Compound	Case	Functional	Remark	Result
bare Ta(110)	ordered monolayer of the alcohol C8H18O (R-OH → RO* + ½ H2, R = octyl), 3.72 molecules per nm², 2 per cell	r2SCAN+rVV10 on rev-vdW-DF2 geometries	not checked against measurements	energy change per molecule on reaction of the gas with the uncoated surface (negative if energy is released) -3.01 eV; work function of the surface without the monolayer 5.01 eV
O dangling bond (backed by one Al and one H) with added H near the interface of amorphous Al2O3 on monolayer WSe2	1.9 Å into the amorphous Al2O3 from interface 2	r2SCAN+rVV10	one site in one model; includes a wider rearrangement of the stack; a lower structure may be missing; not checked against measurements	binding energy (positive if bound) relative to interstitial H 4.8 Å into the amorphous Al2O3 (Fermi level at the VBM of monolayer WSe2) 0.80 eV; binding energy (positive if bound) relative to interstitial H 4.8 Å into the amorphous Al2O3 (Fermi level at mid-gap of monolayer WSe2) 0.80 eV; binding energy (positive if bound) relative to interstitial H 4.8 Å into the amorphous Al2O3 (Fermi level at the CBM of monolayer WSe2) 0.52 eV